Simulation summary

Ag2PtBr6 [P-3] by r2SCAN+rVV10 => energy of formation -0.35 eV per atom [expt.: Ag2PtBr6 (phase not stated): formation enthalpy = -398 kJ/mol (single crystal, 298 K)]
ordered Na2.5Li0.5BP2 [P2_1] by r2SCAN+rVV10 => net moment 0.00 μB per atom
LiAgSn2Te3 [R3m] by DD-r2SCANH with spin-orbit coupling => theoretical band gap 0.67 eV
Na4O(O2) [P2/m] by the Bethe-Salpeter equation (on r2SCAN's bands) => binding energy of the lowest singlet exciton by the Bethe-Salpeter equation 1.816 eV, height of the first bright exciton above the lowest singlet 653 meV, total oscillator strength of the first bright exciton 0.88 per nm³, best-polarised oscillator strength of the first bright exciton 2.6 per nm³, height of the lowest singlet exciton above the lowest triplet 1077.5 meV
NaN3 [P-6m2] by hybrid DFT (HSE06) => theoretical least direct gap 4.92 eV
TlPb3S3F [R3m] by r2SCAN+rVV10 => volume 24.9 Å³ per atom
WSCl4 [I4/m] by r2SCAN+rVV10 => energy of formation -0.85 eV per atom
LiSi8 [P-43m] by DFT (PBEsol) => energy of formation 0.04 eV per atom
MgSc6S8 [Fm-3m] by DFT (PBEsol) => net moment 0.00 μB per atom
Li2Cu3H [P-3m1] by optB86b-vdW => density 5.45 g/cm³, energy above competing phases 55 meV/atom, states at Fermi level 0.20 per eV per atom
Cs2UO4 [I4/mmm] by DFT (r2SCAN) => theoretical band gap 2.06 eV
YCu2Ag3 [P6/mmm] by DFT (r2SCAN) => volume 18.1 Å³ per atom
Cd3Br2F4 [R-3m] by hybrid DFT (HSE06) => theoretical band gap 3.33 eV
ordered Na0.5Li1.5ZnI4 [P2_1/m] by r2SCAN+rVV10 => net moment 0.00 μB per atom
VO2F [Cc] by DFT (r2SCAN) => static permittivity 29.8
Zr3Co [Cmcm] by DFT (r2SCAN) => net moment 0.00 μB per atom
HgZnPO4 [P-1] by DFT (r2SCAN) => density 5.28 g/cm³, energy above competing phases 16 meV/atom, cohesive energy 4.18 eV/atom
Na2Ca2Ta3O10 [I4/mmm] by r2SCAN+rVV10 => energy of formation -3.01 eV per atom
ordered TlI0.5Br0.5 [P6_3/mmc] by DFT (r2SCAN) => energy of formation -0.86 eV per atom
LaTaON2 [Pm] by DFT (r2SCAN) => volume 13.5 Å³ per atom
HoAlSiO [P4/nmm] by DFT (PBEsol) => energy of formation -1.65 eV per atom
CaP2O6 [C2/c] by DFT (r2SCAN) => static permittivity 5.3
Zr5Pb3N [P6_3/mcm] by a learned potential, quasi-harmonic to first order, on a structure that the potential relaxed and DFT didn't => mean linear thermal expansion at 300 K by a learned potential 9.8 10⁻⁶/K, mean linear thermal expansion from 300 to 1000 K by a learned potential 10.2 10⁻⁶/K, mean Grüneisen parameter at 300 K by a learned potential 1.87, thermal pressure coefficient at 300 K by a learned potential 3.60 MPa/K, thermal expansion along a at 300 K by a learned potential 7.3 10⁻⁶/K, thermal expansion along b at 300 K by a learned potential 7.3 10⁻⁶/K
SrInGe [Pnma] by r2SCAN+rVV10, from the Fermi surface => mean plasma frequency 3.68 eV